First-principles data

r2SCAN+rVV10 gives a Co_Mn center in Rb3MnH5 (I4/mcm, tetragonal) (1 out of 4) (remark: not the ground state) a M_tot per cell of 18 Bohr magnetons and a highest spin moment of any atom of 3.673 Bohr magnetons.

r2SCAN+rVV10 predicts that Cu substituting for Zn (site 2 of 3) in Mg2Zn5O7 (Immm) (10% Cu) has a M_tot per cell of 1 Bohr magnetons and a highest spin moment of any atom of 0.660 Bohr magnetons.

MS-B86bl predicts that P substituting for O (site 2 of 3) in SrSnO3 (P21/m) (1 in 18) has a M_tot per cell of 1 Bohr magnetons and a highest spin moment of any atom of 0.317 Bohr magnetons.

TASK gives a neutral V_Zn center (site 1 of 4) in Mg3CdZn4O8 (P3m1, trigonal) (supercell of 48 atoms) (remark: doubtful: the moment doesn't fit the electron count, so bands are partly filled on this k-mesh) a M_tot per cell of 1.863 Bohr magnetons and a highest spin moment of any atom of 0.338 Bohr magnetons.

PBEsol+D3(BJ) gives an I_S center in Cs4SSe (R-3m, rhombohedral) (1 out of 4) (remark: doubtful: the moment doesn't fit the electron count, so bands are partly filled on this k-mesh) a M_tot per cell of 0.750 Bohr magnetons and a highest spin moment of any atom of 0.014 Bohr magnetons.

HISS gives a neutral V_Pt center (site 1 of 5) in CoPt5 (Amm2, orthorhombic) (supercell of 36 atoms) a M_tot per cell of 26.2 Bohr magnetons and a highest spin moment of any atom of 2.574 Bohr magnetons.

rev-vdW-DF2 predicts that I substituting for Se in AuGaSe2 (P42/m) (1 in 16) (remark: doubtful: the moment doesn't fit the electron count, so bands are partly filled on this k-mesh) has a M_tot per cell of 0.751 Bohr magnetons and a highest spin moment of any atom of 0.108 Bohr magnetons.

r2SCAN gives a neutral H_i center in CsAgZrF6 (P312, trigonal) (supercell of 27 atoms) a M_tot per cell of 1 Bohr magnetons and a highest spin moment of any atom of 0.181 Bohr magnetons.